Calculated properties

According to HSE06 ΔSCF on r2SCAN+rVV10 geometries, an O atom (bonded to C and Al, and to Si of the surface) of intact adsorbed AlMe2(OiPr) on α-cristobalite SiO<sub>2</sub>(101) surface with 4.9 F atoms per nm² (θ = 0.61 nm⁻²) (remark: its lab check passed, but had no case like this) has an O 1s binding energy (referenced to the vacuum level of the adsorbate-free surface, calibrated to one measured line) of 539.56 eV and an oxygen 1s core-electron binding energy shift (ΔCEBE) from the same level in the substrate of 0.58 eV. At the HISS level, Hf replacing Si near the interface of HfO<sub>2</sub> on Si(001) (1.3 Å into the Si from interface 2, the lower (001) face of Si against HfO2, at a site bonded to 4 Si) (remark: one site in one model; includes a wider rearrangement of the stack; its depth differs with its charge) shows a disproportionation energy U_eff for 2 D^q → D^(q+1) + D^(q−1), q = 0 of 1.24 eV.